DFT results

formula  space group  case  method  remark  result
HfO4Zr  Pc  Vac_O defect, ordered alloy, lowest-energy configuration for each charge state  DD-r2SCAN  not checked against measurements  algebraically smallest eigenvalue of Pij, the elastic dipole tensor, in the +2 charge state with EF at the valence-band edge (positive if the crystal expands) -5.3 eV; median eigenvalue of Pij for q = +2 and EF = Ev (positive = lattice expansion) 3.7 eV; largest elastic dipole eigenvalue at charge +2, Fermi energy at the valence-band maximum (positive if the lattice expands) 5.1 eV
3C-SiC  F-43m  O on C's site next to a vacancy of C, in its lowest form at each charge  r²SCAN  not checked against measurements  algebraically smallest eigenvalue of Pij, the elastic dipole tensor, in the 0 charge state (positive if the crystal expands) -26.2 eV; middle principal value of the elastic dipole tensor Pij at q = 0 (positive = expands the crystal) 4.6 eV; highest principal component of the elastic dipole tensor, P_max (charge state 0, positive for expansion of the host) 16.1 eV
HfO2  Pca2_1  nearest-neighbor H_i–Vac_Hf pair, ground-state configuration in each charge state  r²SCAN  not checked against measurements  algebraically smallest eigenvalue of Pij, the elastic dipole tensor, in the -3 charge state with EF at the valence-band edge (positive if the crystal expands) 4.2 eV; median eigenvalue of Pij for q = -3 and EF = Ev (positive = lattice expansion) 11.6 eV; largest elastic dipole eigenvalue at charge -3, Fermi energy at the valence-band maximum (positive if the lattice expands) 14.1 eV
wurtzite GaN  P63mc  interstitial Mo, in its lowest form at each charge  HSE  not checked against measurements  algebraically smallest eigenvalue of Pij, the elastic dipole tensor, in the +2 charge state with EF at the valence-band edge (positive if the crystal expands) 16.0 eV; median eigenvalue of Pij for q = +2 and EF = Ev (positive = lattice expansion) 21.9 eV; largest elastic dipole eigenvalue at charge +2, Fermi energy at the valence-band maximum (positive if the lattice expands) 28.1 eV
w-AlN  -  nearest-neighbor O_N–Ga_Al pair, ground-state configuration in each charge state  r²SCAN  not checked against measurements  algebraically smallest eigenvalue of Pij, the elastic dipole tensor, in the -1 charge state with EF at the valence-band edge (positive if the crystal expands) 2.6 eV; median eigenvalue of Pij for q = -1 and EF = Ev (positive = lattice expansion) 8.5 eV; largest elastic dipole eigenvalue at charge -1, Fermi energy at the valence-band maximum (positive if the lattice expands) 15.3 eV
InGaZnO4  P2/m  Cr on Ga's site, with its cations ordered, in its lowest form at each charge  HSE  the supercell may bias an open shell's anisotropy; not checked against measurements  algebraically smallest eigenvalue of Pij, the elastic dipole tensor, in the +1 charge state with EF at the valence-band edge (positive if the crystal expands) -2.2 eV; median eigenvalue of Pij for q = +1 and EF = Ev (positive = lattice expansion) -0.4 eV; largest elastic dipole eigenvalue at charge +1, Fermi energy at the valence-band maximum (positive if the lattice expands) 2.7 eV
rhombohedral AlLaO3  R-3c  Vac_La defect, ground-state configuration in each charge state  HSEsol  rough, as the host's stress is far from linear; not checked against measurements  algebraically smallest eigenvalue of Pij, the elastic dipole tensor, in the -3 charge state with EF at the valence-band edge (positive if the crystal expands) -1.7 eV; median eigenvalue of Pij for q = -3 and EF = Ev (positive = lattice expansion) -1.7 eV; largest elastic dipole eigenvalue at charge -3, Fermi energy at the valence-band maximum (positive if the lattice expands) 4.2 eV
HfO4Si  I4_1/amd  Sn_Hf defect, ground-state configuration in each charge state  DD-r2SCAN  the supercell may bias an open shell's anisotropy; not checked against measurements  algebraically smallest eigenvalue of Pij, the elastic dipole tensor, in the +1 charge state with EF at the valence-band edge (positive if the crystal expands) -3.5 eV; median eigenvalue of Pij for q = +1 and EF = Ev (positive = lattice expansion) -1.0 eV; largest elastic dipole eigenvalue at charge +1, Fermi energy at the valence-band maximum (positive if the lattice expands) 4.7 eV
cassiterite (O2Sn)  -  In_Sn defect, ground-state configuration in each charge state  HSE  not checked against measurements  algebraically smallest eigenvalue of Pij, the elastic dipole tensor, in the -1 charge state with EF at the valence-band edge (positive if the crystal expands) 4.0 eV; median eigenvalue of Pij for q = -1 and EF = Ev (positive = lattice expansion) 7.1 eV; largest elastic dipole eigenvalue at charge -1, Fermi energy at the valence-band maximum (positive if the lattice expands) 8.2 eV
wurtzite OZn  -  Al_Zn defect, ground-state configuration in each charge state  HSE  not checked against measurements  algebraically smallest eigenvalue of Pij, the elastic dipole tensor, in the +1 charge state with EF at the valence-band edge (positive if the crystal expands) -2.7 eV; median eigenvalue of Pij for q = +1 and EF = Ev (positive = lattice expansion) -1.7 eV; largest elastic dipole eigenvalue at charge +1, Fermi energy at the valence-band maximum (positive if the lattice expands) -1.7 eV
cubic CTa  -  O_i defect, in the lowest-energy configuration along its migration path  GGA-PBEsol  not checked against measurements  lowest eigenvalue of the elastic dipole tensor (positive for lattice expansion) 20.7 eV; second-largest principal component of the elastic dipole tensor (positive if the defect expands the lattice) 20.7 eV; maximum eigenvalue of the elastic dipole tensor Pij (positive = expansive) 26.1 eV
zincblende GeSi  -  Ta_i defect, atomically ordered alloy, minimum-energy site along the migration pathway  GGA-PBEsol  not checked against measurements  algebraically smallest eigenvalue of Pij, the elastic dipole tensor, in the +1 charge state with EF at the valence-band edge (positive if the crystal expands) 5.0 eV; median eigenvalue of Pij for q = +1 and EF = Ev (positive = lattice expansion) 5.0 eV; largest elastic dipole eigenvalue at charge +1, Fermi energy at the valence-band maximum (positive if the lattice expands) 5.6 eV
zinc-blende GaAs  F-43m  vacancy of As, in its lowest form at each charge  DD-r2SCAN  -  algebraically smallest eigenvalue of Pij, the elastic dipole tensor, in the -1 charge state with EF at the valence-band edge (positive if the crystal expands) -16.6 eV; median eigenvalue of Pij for q = -1 and EF = Ev (positive = lattice expansion) -16.6 eV; largest elastic dipole eigenvalue at charge -1, Fermi energy at the valence-band maximum (positive if the lattice expands) -1.8 eV
θ-Al2Cu  I4/mcm  Ga_Cu defect  r²SCAN  not checked against measurements  lowest eigenvalue of the elastic dipole tensor (positive for lattice expansion) 4.2 eV; second-largest principal component of the elastic dipole tensor (positive if the defect expands the lattice) 4.2 eV; maximum eigenvalue of the elastic dipole tensor Pij (positive = expansive) 6.1 eV
monoclinic Ga2O3  -  Rh_Ga defect, ground-state configuration in each charge state  HSE  the supercell may bias an open shell's anisotropy; not checked against measurements  algebraically smallest eigenvalue of Pij, the elastic dipole tensor, in the +2 charge state with EF at the valence-band edge (positive if the crystal expands) 0.5 eV; median eigenvalue of Pij for q = +2 and EF = Ev (positive = lattice expansion) 3.1 eV; largest elastic dipole eigenvalue at charge +2, Fermi energy at the valence-band maximum (positive if the lattice expands) 3.7 eV
β-N4Si3  P6_3/m  P_N defect, ground-state configuration in each charge state  HSE  not checked against measurements  algebraically smallest eigenvalue of Pij, the elastic dipole tensor, in the 0 charge state (positive if the crystal expands) 5.8 eV; middle principal value of the elastic dipole tensor Pij at q = 0 (positive = expands the crystal) 20.4 eV; highest principal component of the elastic dipole tensor, P_max (charge state 0, positive for expansion of the host) 27.1 eV
CuAu-I ordered As2GaIn  P-4m2  B_i defect, atomically ordered alloy, minimum-energy site along the migration pathway  r²SCAN  not checked against measurements  algebraically smallest eigenvalue of Pij, the elastic dipole tensor, in the +1 charge state with EF at the valence-band edge (positive if the crystal expands) 0.2 eV; median eigenvalue of Pij for q = +1 and EF = Ev (positive = lattice expansion) 6.6 eV; largest elastic dipole eigenvalue at charge +1, Fermi energy at the valence-band maximum (positive if the lattice expands) 16.2 eV
fluorite-type CoSi2  Fm-3m  nearest-neighbor Vac_Co–Ga_Co pair, in the lowest-energy configuration along its migration path  RPBE  not checked against measurements  lowest eigenvalue of the elastic dipole tensor (positive for lattice expansion) 4.4 eV; second-largest principal component of the elastic dipole tensor (positive if the defect expands the lattice) 6.8 eV; maximum eigenvalue of the elastic dipole tensor Pij (positive = expansive) 7.5 eV
BN  F-43m  Ni on B's site, in its lowest form at each charge  HSE  not checked against measurements  algebraically smallest eigenvalue of Pij, the elastic dipole tensor, in the +1 charge state with EF at the valence-band edge (positive if the crystal expands) 14.2 eV; median eigenvalue of Pij for q = +1 and EF = Ev (positive = lattice expansion) 23.2 eV; largest elastic dipole eigenvalue at charge +1, Fermi energy at the valence-band maximum (positive if the lattice expands) 23.2 eV
theta-Al2O3  C2/m  N on O's site, in its lowest form at each charge  DD-r2SCAN  the supercell may bias an open shell's anisotropy; not checked against measurements  algebraically smallest eigenvalue of Pij, the elastic dipole tensor, in the 0 charge state (positive if the crystal expands) 0.9 eV; middle principal value of the elastic dipole tensor Pij at q = 0 (positive = expands the crystal) 4.2 eV; highest principal component of the elastic dipole tensor, P_max (charge state 0, positive for expansion of the host) 4.9 eV
monoclinic O2Zr  P2_1/c  Ca_i defect, in the lowest-energy configuration along its migration path  HSE  a rival form or path lies close; not checked against measurements  algebraically smallest eigenvalue of Pij, the elastic dipole tensor, in the +2 charge state with EF at the valence-band edge (positive if the crystal expands) 10.1 eV; median eigenvalue of Pij for q = +2 and EF = Ev (positive = lattice expansion) 22.7 eV; largest elastic dipole eigenvalue at charge +2, Fermi energy at the valence-band maximum (positive if the lattice expands) 24.9 eV
alpha-quartz O2Si  -  Bi_Si defect, ground-state configuration in each charge state  DD-r2SCAN  not checked against measurements  algebraically smallest eigenvalue of Pij, the elastic dipole tensor, in the +1 charge state with EF at the valence-band edge (positive if the crystal expands) -2.3 eV; median eigenvalue of Pij for q = +1 and EF = Ev (positive = lattice expansion) 1.8 eV; largest elastic dipole eigenvalue at charge +1, Fermi energy at the valence-band maximum (positive if the lattice expands) 3.8 eV
anatase O2Ti  I4_1/amd  nearest-neighbor H_i–Y_Ti pair, ground-state configuration in each charge state  DD-r2SCAN  not checked against measurements  algebraically smallest eigenvalue of Pij, the elastic dipole tensor, in the 0 charge state (positive if the crystal expands) 18.9 eV; middle principal value of the elastic dipole tensor Pij at q = 0 (positive = expands the crystal) 21.7 eV; highest principal component of the elastic dipole tensor, P_max (charge state 0, positive for expansion of the host) 28.7 eV
diamond cubic Si  Fd-3m  Cl on Si's site, in its lowest form at each charge  HSE  the spin is unsure  algebraically smallest eigenvalue of Pij, the elastic dipole tensor, in the +1 charge state with EF at the valence-band edge (positive if the crystal expands) 2.5 eV; median eigenvalue of Pij for q = +1 and EF = Ev (positive = lattice expansion) 7.5 eV; largest elastic dipole eigenvalue at charge +1, Fermi energy at the valence-band maximum (positive if the lattice expands) 9.8 eV
C54 Si2Ti  Fddd  P_Si defect  RPBE  not checked against measurements  lowest eigenvalue of the elastic dipole tensor (positive for lattice expansion) -2.8 eV; second-largest principal component of the elastic dipole tensor (positive if the defect expands the lattice) -1.0 eV; maximum eigenvalue of the elastic dipole tensor Pij (positive = expansive) -0.7 eV
bixbyite In2O3  Ia-3  Ag_i defect, in the lowest-energy configuration along its migration path  GGA-PBEsol  not checked against measurements  algebraically smallest eigenvalue of Pij, the elastic dipole tensor, in the +1 charge state with EF at the valence-band edge (positive if the crystal expands) 13.3 eV; median eigenvalue of Pij for q = +1 and EF = Ev (positive = lattice expansion) 15.7 eV; largest elastic dipole eigenvalue at charge +1, Fermi energy at the valence-band maximum (positive if the lattice expands) 15.7 eV
body-centered cubic W  -  nearest-neighbor Vac_W–Co_W pair, in the lowest-energy configuration along its migration path  r²SCAN  the same calculation in PBEsol missed its lab check  lowest eigenvalue of the elastic dipole tensor (positive for lattice expansion) -17.7 eV; second-largest principal component of the elastic dipole tensor (positive if the defect expands the lattice) -17.7 eV; maximum eigenvalue of the elastic dipole tensor Pij (positive = expansive) -17.4 eV
cubic Y2O3  -  Mn-on-Y substitution, lowest formation energy configuration for each q  r²SCAN  the supercell may bias an open shell's anisotropy; not checked against measurements  algebraically smallest eigenvalue of Pij, the elastic dipole tensor, in the -1 charge state with EF at the valence-band edge (positive if the crystal expands) -4.2 eV; median eigenvalue of Pij for q = -1 and EF = Ev (positive = lattice expansion) -4.2 eV; largest elastic dipole eigenvalue at charge -1, Fermi energy at the valence-band maximum (positive if the lattice expands) -0.9 eV